DFT results

1. Si (elemental silicon) (Fd-3m, No. 227), interstitial lanthanum atom at a 30° Shockley partial dislocation, Burgers vector 1/6⟨112⟩, line along ⟨110⟩, glide plane (111), core structure: glide set, with its core atoms paired along the line, one defect per 15.4 Å of line: r²SCAN (remark: this method missed its lab check) binding energy to the dislocation (positive if they attract, charge +1) 3.54 eV